Computed values

- C2H8AuClN4S2 [C2/c]: r²SCAN+rVV10 average electron effective mass 1.30 m_e
- calcium platinum antimonide (CaPt5Sb2) [Immm, No. 71]: DFT-r2SCAN Ca 3d contribution to N(E_F) in states per eV per Ca atom 0.25, Pt 5d contribution to N(E_F) in states per eV per Pt atom 0.68, Sb 5s contribution to N(E_F) in states per eV per Sb atom 0.074, Sb 5p contribution to N(E_F) in states per eV per Sb atom 0.64
- AgZn2Ga4 intermetallic [P1, No. 1]: DFT-r2SCAN Ag 4d contribution to N(E_F) in states per eV per Ag atom 0.066, Zn 3d contribution to N(E_F) in states per eV per Zn atom 0.010, Ga 4s contribution to N(E_F) in states per eV per Ga atom 0.095, Ga 4p contribution to N(E_F) in states per eV per Ga atom 0.31
- La5Ir2AuIn2 [P4/mbm]: DFT-r2SCAN density of states at the Fermi energy 0.61 per eV per atom